Relaxed structures from a DFT study of a Si vacancy near the interface of HfO2/SiO2 on Si(110)

They can include metastable forms and reference structures, such as a clean host or a free molecule. Learned potentials proposed many of the starting structures, and made any amorphous part.

A periodic cell (H8Hf68O260Si243, charge -2), relaxed in HSE06:
579
Lattice="10.8885 11.549 0 -10.8885 11.549 0 -0.6497 0.8591 35.8661" pbc="T T T"
Si 2.426 5.856 0.218
Si 2.426 17.403 0.22
Si -2.838 6.001 0.347
Si -4.146 7.978 0.315
Si 6.749 7.985 0.332
Si -8.314 9.859 0.293
Si 2.573 9.861 0.278
Si -2.843 17.551 0.34
Si 1.198 7.908 0.351
Si -2.954 10.044 0.377
Si 7.942 10.047 0.407
Si -4.104 15.513 0.4
Si 6.802 15.512 0.421
Si 1.198 19.458 0.363
Si -8.27 13.682 0.519
Si 2.628 13.686 0.516
Si 1.143 3.94 0.595
Si 1.265 11.778 0.593
Si -4.361 11.934 0.558
Si 6.536 11.938 0.58
Si -2.753 13.602 0.56
Si 8.149 13.601 0.6
Si 1.144 15.488 0.588
Si -9.619 11.767 0.658
Si 3.958 5.969 2.127
Si 3.958 17.507 2.13
Si -5.558 7.907 2.231
Si 5.341 7.914 2.247
Si -1.516 5.979 2.328
Si -0.136 7.92 2.32
Si -6.977 9.798 2.267
Si 3.918 9.801 2.258
Si -1.53 9.857 2.305
Si -5.516 15.614 2.316
Si 5.388 15.611 2.336
Si -1.518 17.531 2.323
Si -0.133 19.469 2.334
Si -1.517 21.415 2.342
Si -5.681 11.753 2.433
Si -6.936 13.721 2.428
Si 3.964 13.724 2.428
Si -1.408 2.096 2.504
Si -0.154 4.058 2.506
Si -0.09 11.722 2.485
Si 5.216 11.755 2.453
Si -1.423 13.649 2.461
Si -0.162 15.605 2.491
Si -0.072 0.173 2.581
Si 2.63 5.995 4.162
Si -4.247 7.887 4.205
Si 1.222 7.896 4.245
Si 6.66 7.909 4.224
Si -8.298 9.801 4.247
Si -2.874 9.807 4.241
Si 2.606 9.797 4.239
Si 2.627 17.53 4.165
Si -2.852 5.992 4.257
Si 8.047 9.821 4.294
Si -4.228 11.732 4.279
Si 1.279 11.734 4.341
Si 6.678 11.734 4.296
Si -8.325 13.698 4.32
Si -2.886 13.668 4.291
Si 2.579 13.705 4.319
Si 8.036 13.657 4.348
Si -4.204 15.626 4.263
Si 6.702 15.607 4.289
Si -2.853 17.549 4.253
Si 1.223 19.439 4.262
Si 1.245 4.092 4.366
Si 1.239 15.635 4.351
Si -9.624 11.732 4.482
Si 3.961 5.997 6.142
Si -5.594 7.891 6.132
Si 3.956 17.509 6.147
Si -1.499 5.976 6.18
Si -0.129 7.89 6.177
Si 5.345 7.912 6.173
Si -6.942 9.81 6.17
Si -1.51 9.806 6.171
Si 3.981 9.82 6.168
Si -5.596 11.744 6.179
Si -0.151 11.74 6.186
Si 5.34 11.747 6.215
Si -6.938 13.683 6.198
Si -1.504 13.677 6.207
Si 3.979 13.677 6.206
Si -5.588 15.608 6.161
Si 5.346 15.591 6.209
Si -1.501 17.545 6.178
Si -0.12 19.451 6.201
Si -1.478 21.383 6.243
Si -1.468 2.101 6.278
Si -0.135 4.055 6.275
Si -0.149 15.617 6.252
Si -0.086 0.189 6.435
Si -2.885 5.977 8.072
Si 2.587 5.952 8.085
Si -4.266 7.879 8.055
Si 1.25 7.9 8.082
Si 6.701 7.944 8.104
Si -2.908 9.805 8.08
Si 2.602 9.822 8.086
Si -8.295 9.85 8.104
Si -4.254 11.747 8.101
Si 1.245 11.743 8.051
Si 6.718 11.751 8.128
Si -8.299 13.648 8.108
Si -2.885 13.674 8.123
Si 2.59 13.681 8.103
Si 6.726 15.545 8.134
Si -4.239 15.603 8.078
Si -2.888 17.532 8.069
Si 2.583 17.523 8.094
Si 1.243 19.468 8.116
Si 1.231 4.029 8.194
Si 8.13 9.857 8.228
Si 1.225 15.6 8.169
Si 8.148 13.63 8.262
Si -9.653 11.744 8.45
Si -1.459 5.994 9.92
Si -0.185 11.726 9.88
Si -1.475 17.542 9.926
Si 3.929 5.929 10.035
Si -5.639 7.886 9.965
Si -0.134 7.918 9.978
Si 5.255 7.879 9.962
Si -1.53 9.815 9.985
Si 3.933 9.828 10.042
Si -5.644 11.745 10
Si 5.295 11.75 9.999
Si -1.483 13.664 10.027
Si 3.914 13.678 10.045
Si -5.583 15.563 10.005
Si 5.316 15.578 10.019
Si 3.927 17.475 10.044
Si -0.16 19.471 10.007
Si -0.173 4.062 10.108
Si -6.995 9.807 10.061
Si -7.006 13.691 10.05
Si -0.167 15.616 10.086
Si -1.261 1.972 10.189
Si -1.302 21.534 10.161
Si -10.461 11.775 10.912
Si -8.732 13.562 11.69
Si -2.795 5.998 11.803
Si -4.185 7.866 11.78
Si 6.688 7.866 11.79
Si -8.605 9.976 11.806
Si 1.131 11.724 11.761
Si -4.057 15.549 11.801
Si 6.853 15.578 11.809
Si -2.832 17.525 11.8
Si 1.254 7.864 11.875
Si -2.877 9.822 11.928
Si 8.024 9.791 11.925
Si -4.257 11.756 11.886
Si 6.699 11.765 11.863
Si 2.376 13.709 11.864
Si 1.269 19.405 11.855
Si 2.551 5.938 11.981
Si 2.526 9.838 11.966
Si -2.806 13.587 11.973
Si 8.103 13.632 11.976
Si 2.544 17.475 11.991
Si 1.069 4.058 12.109
Si 1.04 15.607 12.124
Si -5.626 15.558 13.447
Si -0.237 23.27 13.366
Si -7.237 13.82 13.451
Si 5.381 15.658 13.536
Si -5.584 8.037 13.613
Si -6.972 9.902 13.581
Si -5.857 11.947 13.577
Si 5.165 11.976 13.596
Si 3.852 13.889 13.602
Si 5.372 7.98 13.686
Si 4.103 9.915 13.731
Si -0.15 11.687 13.692
Si -0.101 19.327 13.725
Si -1.586 5.967 13.793
Si 4.064 5.976 13.784
Si -0.082 7.775 13.768
Si -1.425 9.666 13.814
Si -1.617 17.535 13.778
Si 4.064 17.549 13.793
Si -1.427 21.239 13.785
Si -1.699 1.88 14.069
Si -0.429 3.953 14.099
Si -1.667 13.446 14.078
Si -0.449 15.536 14.118
O -9.74 11.902 14.351
O 1.205 11.812 14.683
H -2.568 6.188 14.893
O -4.637 8.421 14.907
H -5.237 12.167 14.891
H 5.849 12.22 14.868
H -2.586 17.73 14.893
O 6.333 8.322 14.979
O -7.754 14.285 15.002
O 3.303 14.325 15.136
O -5.372 15.349 15.113
O 0.828 7.828 15.176
O -2.184 9.311 15.249
O -7.184 9.566 15.223
O 5.639 15.512 15.21
O 0.751 19.307 15.174
O 3.469 5.419 15.256
O 3.507 17.026 15.296
O -2.137 20.878 15.255
O 3.843 9.735 15.365
O -2.651 13.038 15.373
O 8.238 13.039 15.403
O 0.23 4.199 15.634
O 0.234 15.768 15.641
Si -6.89 15.48 15.748
Si 4.112 15.586 15.835
Si -3.671 9.247 15.879
Si 7.282 9.227 15.907
Si -9.668 11.591 15.928
O -4.049 10.813 16.093
O 6.85 10.783 16.113
O 0.4 21.759 16.123
Si 1.223 11.52 16.252
O 0.395 10.145 16.448
Si 0.82 20.242 16.469
Si 0.916 8.616 16.565
O -8.214 11.392 16.618
Si 7.61 12.138 16.601
Si -3.275 12.151 16.59
Si -7.544 9.919 16.737
O -10.351 12.715 16.837
Si 3.43 9.915 16.884
O 2.664 11.344 16.95
O 0.492 12.707 17.006
Si -0.163 4.443 17.161
O 2.414 8.677 17.178
Si -0.124 16.061 17.169
O 2.281 20.307 17.162
O -1.524 5.319 17.342
O -3.77 8.494 17.3
O 7.2 8.499 17.342
O -6.931 15.367 17.348
O 4.044 15.474 17.432
O -1.468 16.956 17.36
O -4.351 12.984 17.497
O 6.523 12.96 17.518
O -2.107 11.669 17.615
O 8.778 11.663 17.631
O -0.192 19.763 17.619
O -0.031 7.975 17.679
O -0.471 3.099 18
O 1.007 5.21 17.983
O -6.486 9.95 17.975
O -0.463 14.74 18.036
O 1.078 16.816 17.958
O 4.511 9.924 18.095
Si 0.505 1.855 18.274
Si 0.468 13.489 18.387
O -3.857 5.877 18.63
O -3.835 17.439 18.629
Si -2.268 5.734 18.684
Si -2.245 17.314 18.703
O -8.95 13.811 18.942
O 1.921 13.87 19.008
O -1.924 7.317 19.116
Hf -4.047 7.939 19.125
Si -4.365 13.361 19.072
Si 6.5 13.355 19.09
Hf -4.041 19.493 19.148
Si -0.417 7.971 19.221
O -1.914 18.885 19.168
Si -0.438 19.611 19.177
O -3.585 14.728 19.319
O 7.288 14.719 19.338
Hf -7.252 15.241 19.273
Hf 3.627 15.272 19.328
O -0.067 0.935 19.527
Si -6.696 9.523 19.542
Hf -1.758 11.13 19.451
Hf 9.106 11.15 19.472
Si 1.212 5.495 19.578
O -6.125 7.95 19.61
Si 4.211 9.485 19.642
O -0.111 12.569 19.627
Si 1.255 17.154 19.551
O 4.763 7.91 19.655
O -5.873 13.607 19.718
O 4.992 13.614 19.738
O 2.8 5.533 19.79
O -3.165 9.624 19.825
O 2.839 17.162 19.814
O -0.515 9.415 19.949
O 7.692 9.632 19.872
O -3.604 12.18 19.933
O 0.613 18.615 19.873
O 0.544 6.93 19.991
O 7.244 12.171 19.963
O -0.547 21.01 19.98
O -1.913 4.989 20.08
O -8.166 9.812 20.102
O 2.72 9.797 20.123
O -1.913 16.542 20.087
O 0.551 4.322 20.47
O 0.567 16.019 20.459
O -5.887 16.334 20.45
O 4.995 16.325 20.499
O -5.655 10.202 20.577
Hf -3.916 4.56 20.711
O 5.209 10.127 20.736
Hf -3.914 16.105 20.7
O -4.227 6.729 20.988
Hf -9.298 13.006 21.009
O -4.21 18.265 21.003
Hf 1.607 13 21.055
O -7.904 14.483 21.07
O 2.981 14.498 21.124
Hf 4.479 6.635 21.388
Hf 4.456 18.203 21.361
Hf -3.996 10.767 21.517
O -1.864 11.286 21.498
O 9.02 11.307 21.522
Hf 6.901 10.762 21.577
O -7.737 12.031 21.752
O 3.168 12.026 21.784
Hf -0.813 4.658 21.907
Hf -6.316 13.644 21.928
Hf -0.806 16.244 21.911
O 3.079 7.961 22.01
O -10.185 11.2 21.96
O 0.712 11.196 21.973
Hf 4.581 13.654 21.954
O -4.522 14.616 22.042
O 3.066 19.521 21.997
O -1.372 7.461 22.09
Hf -8.421 10 22.102
Hf 2.474 9.991 22.128
O 6.377 14.615 22.057
O -1.354 18.981 22.091
Hf -0.919 9.438 22.206
Hf -0.915 20.979 22.209
O -2.833 5.04 22.504
O -3.139 9.218 22.539
O -2.835 16.576 22.516
O -5.242 11.997 22.59
O 5.651 12.013 22.62
O -3.103 20.756 22.576
O -1.459 2.883 22.693
O -1.445 14.448 22.674
O 1.002 2.144 22.787
O 3.39 5.573 22.769
Hf -3.188 7.135 22.785
O 1.004 13.701 22.807
O 3.391 17.144 22.773
Hf -3.172 18.671 22.797
O 0.931 8.78 22.925
O 0.931 20.335 22.923
O 0.501 5.556 22.965
O 0.51 17.11 22.995
O -5.31 7.41 23.08
O 5.59 7.396 23.09
Hf -0.767 12.435 23.218
Hf 10.131 12.424 23.217
Hf 1.769 6.976 23.426
Hf 1.773 18.538 23.437
O -7.109 10.022 23.723
O -7.145 14.436 23.679
O 3.747 14.447 23.705
Hf 7.562 14.448 23.744
Hf -3.322 14.474 23.725
O 3.769 10.015 23.755
O -1.129 10.496 23.868
O 8.229 12.527 23.893
O -2.658 12.555 23.875
O -1.106 22.041 23.876
O -4.922 16.235 24.443
O 5.962 16.237 24.445
Hf -5.924 11.682 24.546
Hf -6.887 16.38 24.503
Hf 3.998 16.393 24.505
Hf -6.026 8.496 24.6
Hf 4.864 8.484 24.607
O -4.62 10.125 24.63
O 6.268 10.12 24.619
Hf 4.957 11.674 24.562
O -2.578 6.734 24.737
Hf -8.988 13.838 24.701
Hf 1.899 13.845 24.719
O -2.568 18.272 24.746
O 3.318 7.1 24.815
O -4.846 13.423 24.783
O 6.042 13.417 24.804
O 3.317 18.668 24.823
O -10.694 12.694 24.992
O 0.189 12.695 24.993
O 2.083 4.268 25.245
O -7.763 12.328 25.235
O 3.122 12.332 25.246
O 0.678 6.795 25.348
O 2.08 15.826 25.254
Hf -2.624 10.535 25.403
Hf 8.27 10.545 25.395
O 0.678 18.357 25.363
O -2.955 3.524 25.639
O -2.951 15.072 25.632
Hf -3.756 5.454 25.998
O -5.04 7.09 25.989
O -1.211 9.201 25.979
Hf -3.75 16.994 26.005
O -5.036 18.634 25.991
O -1.214 20.754 25.987
Hf -1.101 7.325 26.1
Hf -1.102 18.88 26.114
O -1.994 12.017 26.462
O 8.902 12.016 26.469
O 3.891 5.405 26.639
O -6.406 9.229 26.581
O 4.487 9.22 26.585
O -5.65 11.808 26.616
O 5.23 11.802 26.628
O 3.885 16.961 26.643
Hf -4.453 13.892 26.727
Hf 6.432 13.904 26.742
Hf 1.755 5.67 26.781
Hf 1.749 17.222 26.79
O -9.292 13.601 26.869
O 1.592 13.603 26.875
Hf -10.984 12.073 27.043
Hf -0.101 12.073 27.039
O -3.538 9.861 27.077
O 7.346 9.871 27.067
O -6.483 14.111 27.201
O 4.405 14.112 27.22
O -2.308 6.13 27.309
O -2.313 17.683 27.321
Hf -6.447 7.338 27.449
O -9.16 10.834 27.367
O 1.728 10.835 27.368
Hf -7.644 12.354 27.393
Hf 3.241 12.354 27.404
O -4.662 15.819 27.402
O 6.22 15.832 27.403
Hf 4.448 7.329 27.453
O 0.147 4.683 27.564
O 2.433 7.534 27.597
O 0.14 16.236 27.572
O 2.428 19.087 27.605
Hf -5.197 10.208 27.895
Hf 5.693 10.203 27.9
O -0.145 7.434 27.971
O -0.15 18.987 27.985
Hf 1.112 9.038 28.27
Hf 1.11 20.592 28.279
Hf -6.49 15.731 28.426
Hf 4.395 15.743 28.432
O -0.422 1.767 28.472
O 2.461 4.555 28.457
O -0.492 10.46 28.493
O -4.05 13.173 28.493
O 6.847 13.187 28.504
O -0.431 13.316 28.466
O 2.455 16.101 28.463
O -0.486 22.019 28.509
Hf 1.037 3.054 28.693
Hf 1.029 14.602 28.698
O -5.565 8.509 28.924
O 5.336 8.498 28.925
Hf -1.121 5.684 28.971
O -6.611 11.439 28.998
O 4.278 11.437 29.005
Hf -1.125 17.238 28.983
O -5.988 17.61 29.024
O 4.891 17.622 29.026
O -8.259 13.386 29.254
O 2.62 13.382 29.26
O -2.624 4.616 29.716
O -2.823 11.305 29.678
O 8.06 11.303 29.68
O -2.637 16.183 29.731
Si -1.357 10.663 29.861
Si -1.362 22.212 29.871
Si -3.572 12.711 29.953
Si 7.319 12.712 29.962
O 0.2 4.355 30.128
O 1.74 8.948 30.073
O 0.19 15.902 30.132
O 1.739 20.507 30.082
O -6.22 14.845 30.334
O 4.662 14.851 30.34
O -1.634 9.208 30.407
O -1.645 20.75 30.394
O -1.178 6.76 30.628
Hf -5.535 7.239 30.633
Hf 5.361 7.227 30.632
Hf -6.789 12.688 30.583
Hf 4.099 12.692 30.584
O 8.335 13.745 30.646
O -2.56 13.754 30.627
O -1.17 18.309 30.644
O -0.451 11.525 30.874
O -4.864 12.458 30.88
O 6.024 12.463 30.884
O -0.472 23.063 30.908
O -3.673 7.601 31.022
O -3.67 19.14 31.039
Si -2.711 3.751 31.069
Si -2.718 15.302 31.073
Si -2.108 7.92 31.227
Si -2.105 19.469 31.235
O -6.902 8.406 31.38
O 3.989 8.393 31.369
Si 2.398 8.49 31.499
Si 2.394 20.05 31.509
O 0.428 2.334 31.642
O 0.433 13.886 31.649
Si 0.059 3.917 31.702
Si 0.054 15.467 31.708
Si -5.699 15.599 31.732
Si 5.194 15.607 31.734
O -6.049 17.148 31.7
O 4.842 17.156 31.701
O 1.795 7.055 31.935
O -4.101 15.458 31.878
O 6.793 15.47 31.867
O 1.793 18.612 31.941
O -1.493 4.104 32.099
O -7.58 11.79 32.134
O 3.31 11.791 32.131
Si -0.208 12.469 32.146
O -1.499 15.645 32.105
Si -11.099 12.474 32.165
O 1.114 4.672 32.659
O 2.01 9.534 32.652
O 1.109 16.227 32.66
O 2 21.092 32.662
O -1.911 8.296 32.785
O -1.899 19.864 32.788
O -6.449 14.678 32.853
O 4.46 14.685 32.865
O -1.585 12.675 32.96
O 9.32 12.697 33.002
Si 2.298 11.04 33.15
O -10 11.823 33.128
O 0.884 11.804 33.109
Si 1.295 6.201 33.204
Si -8.591 11.048 33.161
Si 1.293 17.756 33.207
O -0.179 6.608 33.681
O -0.181 18.163 33.687
Si -1.298 7.667 34.12
Si -1.298 19.224 34.124
O 2.277 6.414 34.493
Si -1.892 12.708 34.542
Si -6.504 14.621 34.487
Si 4.405 14.627 34.499
O 2.276 17.965 34.494
Si 9.001 12.704 34.583
O -8.135 10.944 34.72
O 2.757 10.938 34.708
O -2.447 6.885 34.936
O -2.678 11.341 34.933
O 8.195 11.34 34.947
O -2.456 18.441 34.927
H -5.685 8.798 34.98
O -0.597 8.821 35.01
H 5.206 8.824 35
O -5.813 13.254 35.027
O 5.09 13.258 35.045
O -2.703 14.049 34.965
O 8.201 14.053 35.005
O -8.044 14.619 34.973
O 2.863 14.632 34.979
O -5.74 15.968 34.986
O 5.172 15.969 35.003
O -0.599 20.371 35.024
O -0.483 1.208 35.332
H -0.448 4.628 35.319
O -0.465 12.801 35.251
H -0.442 16.17 35.309
